Simulation summary

Task: estimate the HSE result for Fe substituting for Mn in MnAl6 (Cmcm) (1 in 4).
Answer: N(E) within ~0.4 eV of EF 0.208 states/eV per atom

Task: estimate the HSE12s result for the Tl₂PtCl₆ (111) surface (Fm-3m) (22.4 Å film).
Answer: E_vac − E_CBM 4.6 eV

Task: estimate the HSE03 result for ScMnGe (P4/nmm).
Answer: magnetic moment 1.2 Bohr magnetons per atom

Q: What does LDA give for the YAlSi (110) surface (I4₁md) (5.7 Å film)?
A: The N(E) within ~0.2 eV of EF is 0.510 states/eV per atom.

Q: What does r²SCAN give for a neutral selenium-on-arsenic antisite (Se_As) in Y₄AsPSe₂ (P2/m) (32-atom cell, from the pure elements)?
A: The energy of formation is -0.3 eV.

Q: What does r2SCAN+SOC give for antimony on the bismuth site (Sb_Bi) in Zr₄Bi₃ (I-43d) (1 in 12)?
A: The substitutional energy is -1.0 eV.

Q: What does GGA-PBEsol give for the CaHgSn (11-20) surface (P6₃mc) (9.6 Å film)?
A: The electron work function is 3.6 eV.

Task: estimate the r²SCAN result for Ba₆In₂O (P2₁/c).
Answer: N(E) within ~0.4 eV of EF 0.936 states/eV per atom

Q: What does GGA-PBEsol give for the Ta₂MoPd (110) surface (P4/mmm) (4.6 Å film)?
A: The surface energy σ is 2.4 J/m^2.

Task: estimate the GGA-PBEsol result for nickel on the niobium site (Ni_Nb) in rhombohedral perovskite KNbO₃ (11.1% Ni).
Answer: unit cell dimension a 5.596 Å, cell length c 6.854 Å, average nearest-neighbor distance at the 6-coordinate dopant site 1.909 Å and atomic volume change ΔΩ/Ω0 -3.495 %

Task: estimate the r2SCAN+rVV10 result for Pb₂CdO₂I₂ (C2/m).
Answer: hole effective mass (harmonic mean over directions) 1.075 m_0

Q: What does r²SCAN give for C substituting for As (site 2 of 3) in InGa6As7 (R3) (1 in 14)?
A: The unit cell dimension a is 10.54 Å, the cell length c is 9.847 Å, the average nearest-neighbor distance at the 4-coordinate dopant site is 2.068 Å and the atomic volume change ΔΩ/Ω0 is -4.192 %.

Task: estimate the LDA result for a 2D sheet of TiS₅ (Cmcm) (3 layers).
Answer: calculated electronic band gap 0.0 eV

Q: What does HSE give for Hf₂CSi (P6₃/mmc)?
A: The N(E) within ~0.4 eV of EF is 0.300 states/eV per atom.

Task: estimate the PET-MAD-S 1.6 (machine-learned potential) result for Au₂AgZn (P4/mmm).
Answer: B0 106 GPa

Q: What does vdW-DF2 give for AlInSe2 (Cm)?
A: The B0 is 22 GPa.